DFT results

crystal  symmetry  system  method  remark  result
HCl on rutile TiO$_{2}$(110) with a fluorinated surface of 5.2 terminal and 5.2 bridging F per nm²  -  0.87 intact molecules per nm²  HSE06-D3//r²SCAN+rVV10  not checked against measurements; depends on the slab's thickness; the surface is metastable, as it has a lower form  binding energy to the surface (negative if bound) -0.25 eV
Mo(111) with an adlayer of C atoms  -  lateral cell area: 1.2 nm²  r²SCAN+rVV10//rev-vdW-DF2  lies above a mixture of thinner and denser layers in rev-vdW-DF2  average formation energy per adsorbate with respect to CH$_{4}$ and H$_{2}$ gases, 3.3 adsorbates/nm² 1.26 eV
amorphous SiO2 with 4.1 OH per nm²  -  reaction O-H* + Ru(PhEt)(Et-chd) → O-Ru(PhEt)(Et-chd·H)* (Ru(PhEt)(Et-chd) = (1-ethyl-1,4-cyclohexadiene)(ethylbenzene)ruthenium) at a full inhibitor layer of butylphosphonic acid (bound by BuPO3H2 + OH* → PC4H10O3* + H2O; 3.4 per nm²), 1.45 nm² cell  r²SCAN+rVV10  not checked against measurements; a structure isn't fully relaxed; from a constrained structure, not a true saddle; one patch of a glass that a learned potential made; the slab has a lower form  E$_{TS}$ − E(separated reactants) 5.63 eV; activation barrier from the adsorbed state 6.57 eV; TS energy on the inhibited surface relative to that on the uninhibited surface, each at its best site 6.43 eV
an isolated pair of neutral Fe and Ba atoms  -  lowest electronic state found, relative to the separate atoms  scalar-relativistic r²SCAN  not checked against measurements  interaction energy at a separation of 0.3 Å 8868.6 eV; interaction energy at a separation of 0.35 Å 5969.0 eV; interaction energy at a separation of 0.4 Å 4182.6 eV; interaction energy at a separation of 0.45 Å 2974.7 eV; interaction energy at a separation of 0.5 Å 2119.8 eV; interaction energy at a separation of 0.6 Å 1142.7 eV
cyclo[C(CH$_{2}$CH$_{3}$)(SiH)CHCHCHCH]/δ-Ni$_{2}$Si(100), Ni-terminated (axes b < a < c)  -  -  rev-vdW-DF2  -  Bader charge on the adsorbate (net) 0.00 e; work function change upon adsorption at one adsorbate per 1.05 nm² -0.85 eV; maximum harmonic vibrational wavenumber of the adsorbate 3094 cm⁻¹
an O vacancy in amorphous Ga-Zn oxide (Ga:Zn = 2:1)  -  mean over sites  HSE06  a learned potential made the glass; not checked against measurements; the RPA puts such levels lower in energy  (0/2+) thermodynamic transition level below the conduction band edge 0.49 eV; energy separation E$_{C}$ − E$_{T}$ for the +2/0 transition, each charge state having made any downhill hop 0.35 eV; (+2/0) level depth below E$_{C}$, both charge states fixed at one site 0.55 eV
CsCl-type IrAl with its (110) face coated by a thin layer of melt-quenched Al$_{2}$O$_{3}$  -  layer areal density 49 atoms/nm², average of 2 samples, 101 Å² in-plane cell  r²SCAN  a learned potential made the layer  ⟨d(Al–Al)⟩ for adsorbate–substrate bonds 2.80 Å; average Al-O bonding distance, added atoms to substrate atoms 1.91 Å; average Ir-Al bonding distance, added atoms to substrate atoms 2.50 Å
Br-covered Mo$_{3}$Si(110) surface with Si termination (atomic Br adlayer)  -  lateral cell area: 1.35 nm²  optB88-vdW//rev-vdW-DF2  not checked against measurements; the surface itself rearranges; at best metastable in rev-vdW-DF2  adlayer formation energy per adsorbate at 11.1/nm², with gas-phase Br$_{2}$ as the reference state -1.04 eV
melt-quenched amorphous InGaZnO$_{4}$ (quench rate 270 K/ps)  -  Ga atom (bonded to 4 O; 2.76 Å from the defect) at interstitial H (charge -1; as a hydroxyl; nearest metals Zn at 2.4 Å, Ga at 2.4 Å, Ga at 2.8 Å, Ga at 3.4 Å and Ga at 3.6 Å)  r²SCAN  such values missed their lab check; a learned potential made the glass; metals trap two of the electrons, and in HSE06 such forms are almost never as stable as charge +1; includes a lasting rearrangement of the glass  C_Q(⁷¹Ga) -23.9 MHz; quadrupole asymmetry parameter η 0.35
amorphous In-Ga-Zn-O (In:Ga:Zn = 2:1:2)  -  Ga atom (bonded to 4 O at 1.81 to 1.88 Å), sample 2, generated by quenching, no defect introduced  LAK on r²SCAN geometries  such values missed their lab check; a learned potential made the glass  C_Q(⁷¹Ga) -11.5 MHz
polar orthorhombic (Pca21) Hf0.5Zr0.5O2 with Ti on 9.38% of the cation sites  -  stress-free, one quasi-random Zr15Hf14Ti3O64 cell, uniform polarization reversal through the tetragonal structure  PBEsol  the same calculation in r2SCAN+rVV10 missed its lab check; real films switch at far lower fields  ideal coercive field from the steepest point of the switching energy profile, forward 10.9 MV/cm; homogeneous-switching coercive field from the path's steepest slope, backward 14.5 MV/cm
AlN (aluminum nitride)  P6$_{3}$mc, no. 186  IDB* configuration of the (11$\bar{2}$0) inversion domain boundary  r²SCAN  not checked against measurements  planar fault energy 285 mJ/m²
CCCHCHCCC* → CCHCHCC* + C2* on Ru(0001)  -  -  RPBE//rev-vdW-DF2  the barrier may be too low, as DFT didn't follow the whole path  E$_{a}$ from the adsorbed reactant 1.05 eV
amorphous In-Ga-Zn oxide (In:Ga:Zn = 2:2:1)  -  O atom (of a hydroxyl; neighbours Ga at 1.94 Å (which has 4 O), In at 2.23 Å (6 O), In at 2.36 Å (6 O); H at 0.984 Å; 0.98 Å from the defect) at interstitial H (charge -1; as a hydroxyl; nearest metals Ga at 2.6 Å, In at 2.6 Å, Ga at 2.6 Å, In at 2.7 Å and Ga at 3.1 Å)  r²SCAN  such values missed their lab check; a learned potential made the glass; it may ionize in a larger cell; metals trap two of the electrons, and in HSE06 such forms are almost never as stable as charge +1  oxygen-17 quadrupolar coupling C_Q -5.21 MHz; quadrupole asymmetry parameter η 0.35
monoclinic ZrO2  P21/c  vacancy of O, on the O site with 4 Zr neighbours at a mean 2.21 Å, net spin 1 μB at charge +1 and 0 μB at charge 0, in a metastable form at charge +1  HISS  -  mass-weighted atomic displacement between the relaxed +1 and 0 charge states 2.06 amu^½ Å; maximum atomic displacement between charge states +1 and 0 0.10 Å
Sn(iPr)(NMe2)3 adsorbed on hydroxylated α-Al2O3(0001), with 15.3 bridging OH per nm²  -  0.73 intact molecules per nm²  r²SCAN+rVV10  -  Bader charge on the adsorbate (net, positive for electron loss) 0.08 e; adsorption-induced vacuum level shift -0.28 eV